monoclinic ZrO2 of space group P21/c doped with Al (12.5% of cation sites) and Ti (6.25% of cation sites), compensated by vacancies on 3.12% of O sites (fully relaxed, single Zr26Al4Ti2O62 SQS) was studied in r2SCAN+rVV10, where its orientationally averaged static dielectric constant, clamped cell equals 20.2, its ε_min^S (static, smallest principal value) equals 16.8, its median principal value of the static relative permittivity tensor, constant strain equals 19.9 and its highest principal static relative permittivity at constant strain equals 23.9.
SrTiO3 (perovskite, 8 f.u. cell, 4 Ca in place of Sr) (one quasi-random cell, (001) film clamped to the lattice of SrRuO3, space group Pm, pseudocubic axes a ≤ b, single domain at 0 K and fixed strain) was studied in DFT (LDA) (remark: the same calculation in r2SCAN+rVV10 missed its lab check; the perovskite cell's tilts and polarity may come from its cation order; for one orientation of the dopants; the cell is polar, so this may be a frozen ferroelectric's response; omits the quantum motion that keeps real SrTiO3 non-polar), where its mean static relative permittivity equals 94.1, its static k value in the film thickness direction equals 81.0, its zero-frequency relative permittivity along a equals 40.0, its total (electronic + ionic) dielectric constant along b equals 161 and its static εr along c equals 81.0.
Within DFT-r2SCAN, polar orthorhombic (Pca21) Hf0.5Zr0.5O2 with Lu on 6.25% of the cation sites and compensating vacancies on 1.56% of the O sites ((111) film at +2% biaxial strain, one quasi-random Hf15Zr15Lu2O63 cell) (remark: not checked against measurements) is found to have an orientationally averaged static dielectric constant, clamped cell of 26.8, a clamped out-of-plane dielectric constant of the film (static) of 25.0, a direction-averaged optical permittivity of 4.79, a low-frequency dielectric constant along [100], the long axis, at constant strain of 21.5, a static dielectric constant along b at fixed strain of 28.3 and a polar-axis (c) static dielectric constant, strain-clamped of 30.7.
Mg-doped polar orthorhombic Hf0.5Zr0.5O2 (Pca2₁) with Mg on 3.12% of cation sites and charge-compensating vacancies on 1.56% of O sites ((001) film, biaxial strain ε = +2%, one quasi-random cation arrangement in a Zr16Hf15MgO63 cell) was studied in DFT (LDA) (remark: not checked against measurements), where its orientationally averaged static dielectric constant, clamped cell equals 24.7, its clamped out-of-plane dielectric constant of the film (static) equals 25.1, its direction-averaged optical permittivity equals 5.25, its low-frequency dielectric constant along [100], the long axis, at constant strain equals 21.2, its static dielectric constant along b at fixed strain equals 27.6 and its polar-axis (c) static dielectric constant, strain-clamped equals 25.1.